DFT results

1. Ru2Ni2Cu2AlGa (space group P4mm): r2SCAN atomic volume 12.2 A^3/atom
2. RbLiPbF6 (space group P312): r2SCAN atomic volume 17.5 A^3/atom
3. RaAs2O6 (space group P-31m): PBEsol atomic volume 14.1 A^3/atom
4. Al4GaSb5 (space group I-4): LDA atomic volume 28.2 A^3/atom